DFT results

r2SCAN+rVV10 predicts that the reaction C=C + HCl → C(Cl)-CH of one molecule with one C=C bond in amorphous C₉₆H₅₄ (a-C:H, [H] = 36 at.%) (at one 1.32 Å bond picked as typical, with the attacked C bonded to 3 C, and the double bond's other C to 1 H and 2 C at angles of 117° and 122° to the bond, with the molecule beside it, before it reacts) (remark: the glass is a bond-switching model) has a distance from the attacked C to the double bond's other C of 1.32 Å, a r(C_attacked–Cl_molecule) of 2.93 angstrom, a r(Cl_mol···H_transferred) of 1.31 angstrom and a distance from the double bond's other C to the transferred H of 4.91 Å.